DFT results

HSE06 predicts that Ga replacing As near the interface between an Al2O3 overlayer and In0.5Ga0.5As(110) (0.7 Å into the In0.5Ga0.5As from interface 1, the upper (110) face of In0.5Ga0.5As against Al2O3, at a site bonded to 1 Al + 2 Ga + 1 In) (remark: one site in one model; includes a wider rearrangement of the stack; this method missed its lab check) has a vertical trap level above EV of In0.5Ga0.5As, charge state +1 → 0 of 0.41 eV, a reorganization energy in the final charge state, q = +1 → 0 of 0.38 eV, a vertical trap level above EV of In0.5Ga0.5As, charge state 0 → +1 of -0.30 eV, a reorganization energy in the final charge state, q = 0 → +1 of 0.32 eV and a ΔQ = (Σ mi ΔR_i²)^½ between charge states +1 and 0 of 4.1 amu^½ Å.